Crystal	Space group	Functional	Most intense Raman peak [1/cm]	Percentage of the total Raman spectral area in the strongest line	Absolute Raman scattering efficiency of the strongest line [×10⁻⁹ per cm per sr]	Total Raman scattering efficiency [×10⁻⁹ per cm per sr]	Mean optical dielectric constant
AgGaGeSe<sub>4</sub>	I-4	r²SCAN+rVV10 and r²SCAN	177	48	4800	10000	7.26